Task: estimate the GGA-PBEsol result for InGaAsSb in R3m (remark: without LO-TO splitting).
Answer: highest zone-center phonon frequency 216 cm-1

Task: estimate the PET-MAD-S 1.6 (machine-learned potential) result for HfPtGe (hafnium platinum germanide) in P-62m (remark: without LO-TO splitting).
Answer: highest zone-center phonon frequency 250 cm-1